Calculated properties

At the PET-OMat-S (machine-learned potential) level, S substituting for P (next to 4 Mo and 2 Ti) in TiMoP2 (Imm2) (1 in 18) shows a substitution energy of -0.04 eV.
At the PET-OMat-S+D3(BJ) (machine-learned potential) level, Sb substituting for Se in La2O2Se (P-3m1) (1 in 6) shows a substitution energy of 3.46 eV.
According to GGA-PBE, Nb_Hf (site 1 of 2) in Hf3C2N (C2/m, monoclinic) (substitution level 1/15) (remark: doubtful: it includes the strain energy of another functional's geometry) has a substitution energy of 1.06 eV.
At the r²SCAN level, Al substituting for Si in SiGe3O8 (C2) (1 in 4) (remark: doubtful: it includes the strain energy of another functional's geometry) shows a substitution energy of 2.84 eV.
According to MACE-MPA-0 (machine-learned potential), Sn substituting for In in chalcopyrite LiInTe2 (I-42d) (1 in 8) has a substitution energy of 0.63 eV.
At the GGA-PBE level, Ge_In in a sheet of ordered In0.25Ga0.75Se (substitution level 1/4) (remark: doubtful) shows a substitution energy of 1.19 eV.
According to GGA-PBEsol, Pb substituting for In in Pt8In2As (P4/mmm) (1 in 8) has a substitution energy of 1.19 eV.
At the r²SCAN level, Au_Ni in Y2PdNiBi2 (R3m, rhombohedral) (substitution level 1/4) shows a substitution energy of 0.07 eV.
At the revPBE level, Zn_In (next to 1 As and 3 P) in In3P2As (P3m1, trigonal) (substitution level 1/12) (remark: doubtful: it includes the strain energy of another functional's geometry) shows a substitution energy of 0.61 eV.
According to r²SCAN, As_Ge (next to 1 Si and 3 Sn) in ordered Si0.5Ge0.25Sn0.25 (P3m1, trigonal) (substitution level 1/8) (remark: doubtful: it includes the strain energy of another functional's geometry) has a substitution energy of 0.14 eV.
According to GGA-PBEsol, W substituting for Cr in Ti2CrN3 (P-3m1) (1 in 4) has a substitution energy of 0.83 eV.
According to PBE+D3(BJ), Bi_Sn in SnPtS4 (P-3m1, trigonal) (+2% biaxial strain in the (0001) plane, 1/4 doping) has a substitution energy of 1.21 eV.
At the SevenNet-l3i5 (machine-learned potential) level, Co_Mn in MnB2 (P6/mmm, hexagonal) (substitution level 1/8) (remark: not the ground state) shows a substitution energy of 0.65 eV.
According to SevenNet-l3i5 (machine-learned potential), Ga_Si in Cu2ZnSiSe4 (I-4, tetragonal) (substitution level 1/4) has a substitution energy of -0.39 eV.
According to r²SCAN, a vanadium substitutional on tantalum in ZrTaNb2N4 (P3m1, trigonal) (substitution level 1/4) (remark: doubtful: it includes the strain energy of another functional's geometry) has a substitution energy of 0.39 eV.
At the RPBE level, Cl_S in a sheet of WS2 (substitution level 1/24) (remark: doubtful: it includes the strain energy of another functional's geometry) shows a substitution energy of 1.72 eV.
According to SevenNet-0 (machine-learned potential), F_O in rock-salt LaO (substitution level 1/16) has a substitution energy of 0.74 eV.
At the GGA-PBE level, O_N in In4NPAs2 (P1, triclinic) (substitution level 1/4) shows a substitution energy of -2.92 eV.
At the PET-OMat-S (machine-learned potential) level, Ta_V in VFeCoGe (F-43m, cubic) (substitution level 1/8) shows a substitution energy of 0.18 eV.
At the GGA-PBE level, Al_Ge (next to 3 Ge and 1 Si) in Ge3Si2C (P3m1, trigonal) (substitution level 1/12) (remark: doubtful: it includes the strain energy of another functional's geometry) shows a substitution energy of 0.24 eV.
At the DFT-LDA level, S_C (next to 6 Hf) in Hf3NbC4 (R-3m, rhombohedral) (substitution level 1/16) (remark: doubtful: it includes the strain energy of another functional's geometry) shows a substitution energy of -0.75 eV.
According to vdW-DF-cx, Si substituting for Ga (next to 1 In and 3 Se) in In2Ga2Se3Te (P3m1) (1 in 8) (remark: doubtful: it includes the strain energy of another functional's geometry) has a substitution energy of 1.60 eV.
At the PET-OMat-S (machine-learned potential) level, Cl_P in LiFeP (P4/nmm, tetragonal) (substitution level 1/8) shows a substitution energy of 1.59 eV.
At the GGA-PBEsol level, Si_N (site 4 of 4) in Hf3Zr3N4O6 (Cm, monoclinic) (substitution level 1/8) (remark: doubtful: it includes the strain energy of another functional's geometry) shows a substitution energy of 6.13 eV.